We ran r2SCAN meta-GGA on monoclinic NaInGe2N4 [Pc, No. 7] and found that its formation energy is -0.26 eV per atom.

We ran r²SCAN+U on orthorhombic Ge2MoO6 [Pbcn, No. 60] and found that its formation energy is -1.92 eV per atom.

We ran r²SCAN+D4 on monoclinic GeSeS [Pc, No. 7] and found that its formation energy is -0.34 eV per atom.

We ran r2SCAN meta-GGA on hexagonal HoPdSb [P6_3mc, No. 186] and found that its formation energy is -1.19 eV per atom.

When orthorhombic CaNdAlO4 [Cmmm, No. 65] is calculated with HSE06 hybrid DFT, the formation energy is -3.27 eV per atom.

We ran DFT-LDA on trigonal Sb7Te [P3m1, No. 156] and found that its formation energy is 0.09 eV per atom.

When orthorhombic SrSi6N8 [Imm2, No. 44] is calculated with r2SCAN meta-GGA, the formation energy is -1.30 eV per atom.

When tetragonal TiSiSe [P4/nmm, No. 129] is calculated with r2SCAN meta-GGA, the formation energy is -0.94 eV per atom.

We ran r2SCAN meta-GGA on rhombohedral YHf6Pt7Ge7 [R3, No. 146] and found that its formation energy is -1.06 eV per atom.

When orthorhombic NaLuSc2In2Se6 [Cmcm, No. 63] is calculated with r²SCAN+rVV10, the formation energy is -1.53 eV per atom.

When tetragonal GdCuHg16Be2Se20 [P-4, No. 81] is calculated with r²SCAN+rVV10, the formation energy is -0.38 eV per atom.

When Ba2AgTaO5 [Cmcm] is calculated with r2SCAN meta-GGA, the formation energy is -2.70 eV per atom.